Computed values

Q: What does rev-vdW-DF2 give for Al(Me-amd)I2 adsorbed on Al-terminated θ-CuAl2(001) (Me-amd: N,N'-dimethylacetamidinate)?
A: The longest intra-adsorbate C-N bond length is 1.53 angstrom, the r(C–C) within the adsorbate is 1.52 angstrom and the longest intra-adsorbate Al-I bond length is 2.84 angstrom.

Task: estimate the rev-vdW-DF2 result for Mo(CH3NCH2) on Si-terminated Mo3Si(110).
Answer: longest intra-adsorbate C-N bond length 1.47 angstrom